Relaxed structures from a DFT study of the aqueous cleavage of the Si-N bond of Si(OH)3-NHSiH3 (a cluster model of silicon nitride) by acid hydrolysis with H3O⁺; 2 further explicit waters

They can include metastable forms and fragments. Learned potentials proposed many of the starting structures.

The reactants' complex (14 H, 1 N, 6 O and 2 Si atoms, charge +1, singlet), relaxed in B3LYP-D4 in a continuum of water:
23
pbc="F F F"
O -1.799 1.767 -1.932
Si -0.943 1.136 -0.713
O -1.995 0.471 0.305
O 0.126 2.198 -0.152
N 0.02 -0.284 -1.373
Si -0.902 -1.758 -1.975
O 1.992 1.55 1.663
O -1.071 -1.207 2.105
O 1.421 -1.041 0.94
H -1.398 2.405 -2.542
H -1.688 -0.143 1.042
H 0.808 1.98 0.54
H 0.662 -0.609 -0.598
H -2.024 -1.251 -2.786
H 0.065 -2.537 -2.769
H -1.344 -2.465 -0.762
H 1.789 1.805 2.578
H 2.863 1.937 1.477
H -0.128 -1.264 1.821
H -1.046 -0.858 3.009
H 0.657 0.052 -2.113
H 2.139 -1.691 0.961
H 1.797 -0.193 1.274

The products' complex (14 H, 1 N, 6 O and 2 Si atoms, charge +1, singlet), relaxed in B3LYP-D4 in a continuum of water:
23
pbc="F F F"
O 0.252 1.255 1.327
Si -0.35 2.047 0.038
O 0.353 1.327 -1.278
O -1.973 2.021 -0.063
N 1.148 -1.365 -0.904
Si 2.892 -1.398 -0.351
O -0.609 -1.338 1.297
O -3.058 -0.46 0.382
O 0.022 3.633 0.127
H 0.87 -0.411 -1.235
H 0.069 1.598 -2.165
H -2.427 1.151 0.058
H 0.946 -2.028 -1.665
H 3.139 -2.77 0.126
H 2.973 -0.39 0.721
H 3.697 -1.047 -1.535
H 0.484 -1.572 -0.119
H 0.004 0.305 1.443
H -0.624 -1.926 2.066
H -1.549 -1.183 1.04
H -3.415 -0.907 -0.403
H 0.951 3.9 0.076
H -3.794 -0.443 1.017

An intermediate (14 H, 1 N, 6 O and 2 Si atoms, charge +1, singlet), relaxed in B3LYP-D4 in a continuum of water:
23
pbc="F F F"
O 0.154 0.414 -1.514
Si -0.164 -0.544 -0.2
O -1.092 0.018 1.043
O 0.366 -2.113 -0.229
N -1.794 -1.123 -1.081
Si -3.193 0.035 -1.063
O 3.667 0.269 -0.553
O 0.631 1.567 2.66
O 1.41 -0.005 0.692
H 0.928 0.992 -1.473
H -0.679 0.563 1.741
H 1.205 -2.291 0.22
H -2.087 -2.007 -0.646
H -3.936 -0.195 0.188
H -4.028 -0.298 -2.238
H -2.668 1.407 -1.171
H -1.558 -1.38 -2.047
H 4.128 -0.579 -0.663
H 3.542 0.604 -1.456
H 0.9 1.365 3.571
H 0.647 2.535 2.588
H 1.327 0.663 1.427
H 2.292 0.104 0.204
